Simulation summary

gaseous C2N2⁺, doublet, cation of: cyanogen | ωB97X-D3(BJ) | zero-point energy 0.411 eV | lowest harmonic wavenumber 199 cm-1 | highest harmonic wavenumber 2371 cm-1
a-In-Ga-O (cation ratio In:Ga = 2:1), O atom (bonded to 2 In and 2 Ga; 2.65 Å from the defect) at an O vacancy (charge +2; the missing O was bonded to 2 In and 1 Ga; nearest metals Ga at 1.8 Å, In at 2.5 Å, In at 2.6 Å, In at 2.9 Å and In at 3.4 Å) | LAK on r²SCAN geometries (remark: such values missed their lab check; a learned potential made the glass; includes a lasting rearrangement of the glass) | quadrupole coupling C_Q of ¹⁷O 3.89 MHz